DFT results

When a neutral missing Al atom (next to 2 As and 2 P) in Ga2AlP2As (space group Pmm2) (24-atom supercell, referenced to the pure elements) is calculated with MACE-MPA-0 (machine-learned potential), the defect formation energy is 3.39 eV.

When a neutral Ni-on-Au antisite in Ni7Au2 (space group P-31m) (27-atom cell, Au-rich growth conditions) is calculated with PET-OMat-S (machine-learned potential), the defect formation energy is -0.58 eV.